DFT results

Compound  Case  Method  Remark  Result
clean ruthenium (0001) surface  reaction HfCp2Me2 → C12H15Hf* + H* (by C-H scission; HfCp2Me2 = bis(cyclopentadienyl)dimethylhafnium) at a full inhibitor layer of butanal (bound by butanal → C4H7O* + ½ H2; 3.8 per nm²), supercell area 1.57 nm², p_gas = 10 Pa  transition-state theory on optB88-vdW//r2SCAN+rVV10  not checked against measurements; assumes that the H is carried off; the inhibitors move aside, over an unknown barrier; with estimated vibrations  log10 of the net rate per site in s⁻¹, ignoring competing reactions (150 °C) -13.2; log10 of the net rate per site in s⁻¹, ignoring competing reactions (250 °C) -11.3; log10 of the net rate per site in s⁻¹, ignoring competing reactions (350 °C) -10.0
OH-terminated amorphous SiO2 (4.1 OH nm⁻²)  reaction O-H* + AlH3(NMe3) → O-AlH2(NMe3)* + H2 (AlH3(NMe3) = trihydrido(trimethylamine)aluminium), supercell area 1.45 nm², p_gas = 10 Pa  transition-state theory on r2SCAN+rVV10  this method missed its lab check on sticking probabilities; one patch of a glass that a learned potential made; the slab has a lower form  log10 of the net rate per site in s⁻¹, ignoring competing reactions (150 °C) 4.4; log10 of the net rate per site in s⁻¹, ignoring competing reactions (250 °C) 4.4; log10 of the net rate per site in s⁻¹, ignoring competing reactions (350 °C) 4.3; log10 of the net rate per site in s⁻¹, ignoring competing reactions (450 °C) 4.0
β-Si3N4(0001) with Si-H and NH surface densities of 6.0 and 6.0 nm⁻²  tricarbonyl(trimethylenemethane)ruthenium adsorbed, 1.50 nm² of surface per supercell  r2SCAN+rVV10  -  shortest distance from the molecule's C to the surface's H 2.50 Å; net Bader charge of the adsorbed molecule -0.02 e
model native oxide of W: a-WO3, 4.1 OH nm⁻²  reaction O-H* + MoCl5 → O-MoCl4* + HCl at a full inhibitor layer of 3-hexyne (bound by hexyne + H* → C6H11*; 2.7 per nm²), less one molecule per cell,, 1.46 nm² of surface per supercell  r2SCAN+rVV10  not checked against measurements; from a constrained structure, not a true saddle; one patch of a glass that a learned potential made; the products lie above the transition state  transition-state energy (relative to the separated reactants) 0.02 eV; shift of the transition-state energy by the inhibitor (inhibited less uninhibited surface, each at its best site) 0.22 eV